Computed values

r²SCAN gives the point defect Ar_i (q = 0) in Mg2Pt6B (magnesium platinum boride) (P4/mmm) (calculated in a cell of 36 atoms) a D(E) averaged from about 0.4 eV below to about 0.4 eV above EF of 0.461 states/eV per atom.
HSE predicts that MnFe2Ni4Ga (Amm2) has a D(E) averaged from about 0.4 eV below to about 0.4 eV above EF of 0.318 states/eV per atom, a spin polarisation of the electronic states near the Fermi level of -27.30 % and a maximum site-projected spin moment of 3.944 μB.
MS-B86bl predicts that MnPdNi4 intermetallic (P4mm) has a net magnetization of 1.16 μB per atom.
SCAN+rVV10 gives the point defect Li_Al in khatyrkite (Al2Cu) (25% Li doping) a D(E) averaged from about 0.4 eV below to about 0.4 eV above EF of 0.280 states/eV per atom.
DFT-LDA gives the point defect Zn_Ag in alpha′-Ag3In (sublattice concentration 1/24) (remark: doubtful) a D(E) averaged from about 0.4 eV below to about 0.4 eV above EF of 0.312 states/eV per atom.
r²SCAN gives the point defect Zn_Ge in Fe13Ge3 (iron germanide) (Pm-3m) (sublattice concentration 1/6) a ΔE_sub of 0.20 eV.
r²SCAN predicts that the point defect Pb_In (site 3 of 5) in Ca3In12Sn intermetallic (P4/mmm) (sublattice concentration 1/24) has a D(E) averaged from about 0.4 eV below to about 0.4 eV above EF of 0.458 states/eV per atom.
r²SCAN predicts that CaPb2 intermetallic (Pnma) has a ΔHf of -0.44 eV atom⁻¹.
GGA-PBEsol gives the point defect F_i (q = 0) in AgSnF6 (silver tin fluoride) (P-1) (calculated in a cell of 32 atoms) a D(E) averaged from about 0.4 eV below to about 0.4 eV above EF of 0.380 states/eV per atom.
WC predicts that the point defect Pb_Li in LiCa2NTe (P4/mmm) (sublattice concentration 1/6) has a calculated gap between the highest occupied and lowest unoccupied levels of 0.000 eV.
HSE gives the (101) facet of Sc2Ge (scandium germanide) (P4/nmm) (10.6 Å thick film) a WF of 2.43 eV.
vdW-DF2 gives a BaAuSbTe3(010) slab (P21/m) (6.7 Å thick film) a calculated smallest valence-to-conduction band gap at the same k-point of 0.659 eV.
revTPSS gives the point defect Lu_Hf (15-fold site) in Hf2TiPd4As4 (hafnium titanium palladium arsenide) (P1) (sublattice concentration 1/6) a calculated gap between the highest occupied and lowest unoccupied levels of 0.000 eV.
HSE03 predicts that a (010)-oriented slab of Ca3PdCu intermetallic (film thickness ~8 Å, plane indexed on the ordered lattice) (remark: doubtful: this k-mesh is coarse for a metal) has a WF of 2.94 eV.
DFT-LDA predicts that the (001) facet of NbNi2 intermetallic (I4/mmm) (11.7 Å thick film) has a calculated E_gap of 0.00 eV.
r2SCAN+SOC gives the (11-20) facet of Ba2Pt2Al intermetallic (R-3m) (8.7 Å thick film) (remark: doubtful: it includes the strain energy of another functional's geometry) a surface energy σ of 0.64 J/m2.
PET-OMat-S (machine-learned potential) predicts that the (11-20) facet of Sc4Pd2NiZn intermetallic (R-3m) (9.2 Å thick film) has a surface energy σ of 1.07 J/m2.
GGA-PBEsol predicts that the (110) surface of TiPt2Zn2 (C2/m) (9.8 Å film) has a D(E) averaged from about 0.2 eV below to about 0.2 eV above EF of 0.696 states/eV per atom.
r²SCAN predicts that a (100)-oriented slab of Mg4Pt2Ga3 intermetallic (around 14 Å in thickness, indices relative to the ordered structure's axes, outermost Mg exchanged for Al) has a D(E) averaged from about 0.2 eV below to about 0.2 eV above EF of 0.306 states/eV per atom.
r²SCAN predicts that the (11-20) facet of HfPd2P2 (hafnium palladium phosphide) (P-3m1) (5.8 Å thick film) has a WF of 4.72 eV.
TASK predicts that the (11-20) facet of Ba6IrPt intermetallic (R-3) (11.4 Å thick film) has a D(E) averaged from about 0.2 eV below to about 0.2 eV above EF of 0.827 states/eV per atom.
HSE predicts that Ti substituting for Co in CoSn2 (I4/mcm) (1 in 8) has a D(E) averaged from about 0.4 eV below to about 0.4 eV above EF of 0.385 states/eV per atom.
rMS-RPBEl predicts that the (10-11) surface of RaSb2O6 (P-31m) (11.0 Å film) (remark: doubtful: it includes the strain energy of another functional's geometry) has a surface energy σ of 0.64 J/m2.
PET-OMat-S (machine-learned potential) predicts that Al substituting for Pt (next to 8 Pt and 4 Zn) in Pt5Pd2Zn (I4/mmm) (1 in 25) has a ΔE_sub of -2.24 eV.
r²SCAN predicts that the (001) facet of TiNbSi4 (titanium niobium silicide) (C2/m) (14.3 Å thick film) has a surface energy σ of 1.59 J/m2.
As measured, Zn2SiO4 (willemite, R-3) has a band gap of 5.4 eV. DFT-LDA gives Zn2SiO4-V a calculated maximum bandgap in the neighbourhood of the Fermi energy of 2.299 eV and a calculated gap between the highest occupied and lowest unoccupied levels of 2.299 eV.
r2SCAN+SOC predicts that the point defect C_i (q = 0) in CaAg6In6 intermetallic (C2/m) (26-atom cell, μi = μi(pure element)) (remark: doubtful: it includes the strain energy of another functional's geometry) has a formation enthalpy of 3.32 eV.
Experiment gives Ti3AlC2 (P63/mmc) a = 3.078, c = 18.579 Å (312 MAX phase, polycrystal, XRD Rietveld refinement). r²SCAN predicts that Ti3AlC2 MAX phase has a lattice parameter a of 3.069 Å and a c-axis length of 18.64 Å.
r²SCAN predicts that the (11-20) surface of GaAl3N3As (P3m1) (6.5 Å film) has a calculated smallest valence-to-conduction band gap at the same k-point of 1.148 eV.
r²SCAN predicts that Sn substituting for Sb in FrPbSb (C2/m) (1 in 12) has a lattice parameter a of 14.62 Å, a unit cell dimension b of 4.659 Å, a c-axis length of 9.230 Å, a ⟨d⟩ from the doped site to its 3 NNs of 3.029 Å and a volume change per atom of -0.127 %.
r²SCAN predicts that the point defect C_N in Ti4InGeN2 (P-6m2) (sublattice concentration 1/8) has a lattice parameter a of 3.059 Å, a c-axis length of 13.43 Å, a ⟨d⟩ from the doped site to its 6 NNs of 2.105 Å and a volume change per atom of 0.527 %.
TM predicts that the (001) facet of ScTi3 intermetallic (Cmcm) (9.3 Å thick film) has a WF of 4.12 eV.